Simulation summary

DFT-r2SCAN predicts that yttrium silver germanide (Y2AgGe) in Amm2 has a states at the Fermi level of 0.45 per eV per atom. DFT-r2SCAN gives Zn4P6N12S in I-43m an elastic constant (C11) of 256 GPa, an elastic constant (C12) of 120 GPa and an elastic constant (C44) of 104 GPa.